Computed values

* an O vacancy near the interface of orthorhombic HfO2(100) on amorphous SiO2, 0.4 Å into the orthorhombic HfO2 from interface 2, at a site bonded to 2 Hf: HISS (remark: one site in one model; the same calculation in HSE06 missed its lab check) effective U for charge state +1 -0.05 eV, effective U for charge state 0 0.92 eV, effective U for charge state -1 -0.19 eV
* Si vacancy near the interface of a SiO2 layer on 4H-SiC(1-100), at a depth of 1.9 Å in the 4H-SiC from interface 1, site bound to 4 C: TASK (remark: one site in one model; the same calculation in HSE06 missed its lab check) effective U for charge state -2 0.67 eV, effective U for charge state -3 0.64 eV
* near-interface interstitial H atom in the Al2O3-on-In0.5Ga0.5As(110) stack, 0.2 Å into the amorphous Al2O3 from interface 2, the lower (110) face of In0.5Ga0.5As against Al2O3, bonded to 1 As at charge +1, bonded to 1 Al + 1 Ga at charge -1: DFT (r2SCAN) (remark: one site in one model; includes a wider rearrangement of the stack; the H stays a proton, with its electrons on the stack's own atoms; the same calculation in HSE06 missed its lab check) effective U for charge state 0 -1.19 eV
* Si on Hf's site near the interface of Hf0.5Zr0.5O2/SiO2 on Si(001), 0.8 Å into the amorphous SiO2 from interface 2, the first interface of SiO2 with Hf0.5Zr0.5O2, at a site bonded to 5 O: TASK (remark: one site in one model; includes a wider rearrangement of the stack; not converged with the cell's size; the same calculation in HSE06 missed its lab check) effective U for charge state -1 -2.01 eV
* Ga on As's site near the interface of pseudomorphic In0.5Ga0.5As on InP(001), 1.0 Å into the In0.5Ga0.5As from interface 1, at a site bonded to 1 Ga + 3 In: TASK (remark: one site in one model; not converged with the cell's size; the same calculation in HSE06 missed its lab check) effective U for charge state +1 0.24 eV, effective U for charge state 0 0.53 eV, effective U for charge state -1 0.47 eV
* V_Si near the SiO2/Si0.75Ge0.25(110) interface (Si0.75Ge0.25 pseudomorphic to Si), 2.6 Å deep in Si0.75Ge0.25 from interface 2, site coordinated by 2 Ge and 2 Si: DFT (r2SCAN) (remark: one site in one model; includes a wider rearrangement of the stack; the same calculation in HSE06 missed its lab check) effective U for charge state 0 0.74 eV, effective U for charge state -1 0.37 eV